[hybrid DFT (HSE06)] V_O defect in the interface region of a-SiO2 on a-InGaZnO4, d_int = 1.5 Å (in a-SiO2, from interface #2) (remark: one site in one model; one charge is only metastable; includes a wider rearrangement of the stack; the carrier is trapped on other atoms nearby; this method missed its lab check): transition level above valence band of amorphous InGaZnO4 (+1/0) = 2.90 eV